We ran PBEsol on CdTi2SnO6 (space group R3) and found that its formation energy per atom is -2.35 eV/atom.
We ran PET-OMAD-S (machine-learned potential) on 6H-SiC (space group P63mc) (started as P63mc (form 2)) and found that its formation energy per atom is -0.27 eV/atom. As measured, SiC (P63mc) has a formation enthalpy of -65.2 kJ/mol, or -0.338 eV/atom (6H, 298 K).
When rhombohedral Ir1 Ru1 (space group R$\bar{3}$m, rhombohedral) is calculated with optB88-vdW (remark: doubtful: it includes the strain energy of another functional's geometry), the formation energy per atom is -0.01 eV/atom.
We ran PBE+D3(BJ) on trigonal ordered Ga$_{0.5}$Al$_{0.5}$Se$_{0.5}$S$_{0.5}$ (space group P3m1, trigonal) and found that its formation energy per atom is -0.70 eV/atom.
We ran PBE on orthorhombic ordered Cd$_{0.5}$Zn$_{0.5}$Se$_{0.75}$Te$_{0.25}$ (space group Pmm2, orthorhombic) and found that its formation energy per atom is -0.59 eV/atom.
When trigonal Cu1 O2 Zn1 (space group P3m1, trigonal) is calculated with PBEsol, the formation energy per atom is -0.92 eV/atom.
We ran PBEsol on orthorhombic In2 La1 Ni1 (space group Cmmm, orthorhombic) and found that its formation energy per atom is -0.45 eV/atom.
When GeInSbSe4 (space group R3m) is calculated with revPBE+D3(BJ) (remark: doubtful: it includes the strain energy of another functional's geometry), the formation energy per atom is -0.19 eV/atom.
We ran PBE on orthorhombic In1 Na3 O2 (space group Pmmm, orthorhombic) and found that its formation energy per atom is -0.92 eV/atom.
When Si3CO8 (space group C2/m) is calculated with PBE, the formation energy per atom is -1.71 eV/atom.
We ran PBE on monoclinic Sb1 Sc3 Se3 Te3 (space group Cm, monoclinic) (remark: doubtful: it includes the strain energy of another functional's geometry) and found that its formation energy per atom is -1.08 eV/atom.
When triclinic Ge2 O4 S2 Ti1 (space group P1, triclinic) is calculated with SevenNet-l3i5 (machine-learned potential), the formation energy per atom is -1.49 eV/atom.